First-principles data

crystal, space group, functional, remark, "energy of mixing ΔE_mix (reference states: CsF and KF, both in space group Fm-3m) [meV per atom]"
ordered Cs0.75K0.25F, "Pm-3m, cubic", PBE+D3(BJ), doubtful: the cell and its end members may not have kept one structure, 39.82